Simulation summary

rev-vdW-DF2 predicts that an ordered monolayer of the thiol C7H8S (R-SH → RS* + ½ H2, R = benzyl) on bare (100) surface of TiN (4.48 molecules per nm², 2 per cell) has a mean number of bonds to the surface of 1.5 per molecule and a mean bond length from the molecule's S to the surface's Ti of 2.55 Å.
rev-vdW-DF2 predicts that an ordered monolayer of the thiol C2H6S (R-SH → RS* + ½ H2, R = ethyl) on bare (110) surface of RuAl (5.32 molecules per nm², 2 per cell) (remark: r2SCAN+rVV10's magnetism here may be an artefact) has a mean number of bonds to the surface of 2 per molecule and a mean bond length from the molecule's S to the surface's Ru of 2.34 Å.
rev-vdW-DF2 gives an ordered monolayer of the phosphonic acid C6H2F5O3P (R-PO(OH)2 → RPO3H* + ½ H2, R = pentafluorophenyl) on bare (111)-oriented copper surface (3.64 molecules per nm², 2 per cell) a mean number of bonds to the surface of 2 per molecule.
rev-vdW-DF2 gives an ordered monolayer of the thiol C2H6S (R-SH → RS* + H*, R = ethyl, H* on a surface anion) on bare (10-10) surface of GaN (4.06 molecules per nm², 2 per cell) a mean number of bonds to the surface of 1.5 per molecule and a mean bond length from the molecule's S to the surface's Ga of 2.42 Å.